Simulation summary

According to BLYP, NaAgCl2 (P4/mmm) has a V/N of 24.0 A^3/atom.

According to GGA-PBE, ordered In$_{0.5}$Al$_{0.5}$N (Pmc2$_{1}$) (+2.4% biaxial strain parallel to (001)) has a V/N of 13.5 A^3/atom.